(10-2)-oriented Ag11AlAs3GdSe16 surface [#6] by r2SCAN+rVV10 (remark: perhaps lowered by a distortion) → surface energy σ 0.39 J m-2
Hg [P6/mmm], (0001) surface by r2SCAN meta-GGA → surface energy σ 0.28 J m-2
(211)-oriented AlAs4CuSn2 surface [#121] by r2SCAN meta-GGA → surface energy σ 0.73 J m-2
(111)-oriented MgO5Si2 surface [#60] by r2SCAN meta-GGA (remark: perhaps lowered by a distortion) → surface energy σ 1.12 J m-2
SnNb2O6 [C2/c], (100) surface by r2SCAN meta-GGA → surface energy σ 0.43 J m-2
(210)-oriented Ni3P-type GeTa3 surface by r2SCAN meta-GGA → surface energy σ 2.47 J m-2
(001)-oriented Al2F7Lu2S2 surface [#139] by r2SCAN meta-GGA → surface energy σ 0.76 J m-2
(212)-oriented Ga2TiZn surface [#123] by r2SCAN+rVV10 → surface energy σ 1.66 J m-2
(121)-oriented Mo4N3 surface [#44] by r2SCAN+rVV10 → surface energy σ 2.89 J m-2
(10-11)-oriented CeO48Sn16TcZr6 surface [#143] by r2SCAN meta-GGA (remark: may be polar) → surface energy σ 1.19 J m-2
(102)-oriented Ag2S2SnTe2Zn surface [#42] by r2SCAN+rVV10 → surface energy σ 0.44 J m-2
In3GaN4 [Pmn21], (230) surface by r2SCAN+rVV10 → surface energy σ 1.79 J m-2
(001)-oriented Li3Nb2O6W surface [#2] by r2SCAN meta-GGA (remark: may be polar) → surface energy σ 1.23 J m-2
(100)-oriented Al8In10P20SiZn surface [#1] by r2SCAN+rVV10 (remark: may be polar) → surface energy σ 1.19 J m-2
(100)-oriented defect pyrochlore CsO6TaTe surface [#74] by r2SCAN meta-GGA (remark: may be polar) → surface energy σ 1.25 J m-2
(061)-oriented BaBiInS5Sr surface [#36] by r2SCAN+rVV10 (remark: may be polar) → surface energy σ 0.72 J m-2